DFT results

crystal  symmetry  case  functional  shortest Sb nearest-neighbor distance [angstrom]
SbSe2  C2/m  initial structure: C2  r2SCAN+D3(BJ)  2.599
SbS2  C2/m  C2/m before relaxation  r2SCAN+D3(BJ)  2.464